DFT results

Q: What does r²SCAN+rVV10 give for originally adsorbate-free Ge(100) with buckled dimer rows in p(2×2) order, with 3.1 Br nm⁻² added by adsorption (1.28 nm² cell) (remark: from a provisional projection)?
A: The mean ICOHP of the intact back bonds to Ge before the modification (surface Ge bonded to 1 Br of the added atoms) is -4.86 eV and the mean ICOHP of the intact back bonds to Ge after the modification (surface Ge bonded to 1 Br of the added atoms) is -4.92 eV.